{"formula": "AlP(110) (F-43m) covered by BN(0001) (P6_3/mmc)", "xc": "r²SCAN+rVV10", "separation work [J/m²]": 0.255, "minimum interfacial distance [Å]": 3.40, "interface dipole barrier [eV]": -0.247}
{"formula": "GaP(110) (F-43m) covered by MoO2(101) (P4_2/mnm)", "xc": "r²SCAN+rVV10", "remark": "this method failed a lab check: work of separation", "separation work [J/m²]": 0.981}